Simulation summary

We ran LAK on r2SCAN geometries on an In atom (bonded to 6 O at 2.12 to 2.34 Å) in am-InGaZnO4 (pristine structure from quench run 8) (remark: such values missed their lab check, which had only other elements; a learned potential made the glass) and found that its C_Q(¹¹⁵In) is 137 MHz.
We ran r²SCAN on an In atom (bonded to 5 O at 2.07 to 2.54 Å) in In-Ga-Zn oxide (amorphous, 3:1:2 metal atomic ratio) (pristine structure from quench run 2) (remark: such values missed their lab check, which had only other elements; a learned potential made the glass) and found that its C_Q(¹¹⁵In) is 199 MHz and its quadrupolar asymmetry is 0.80.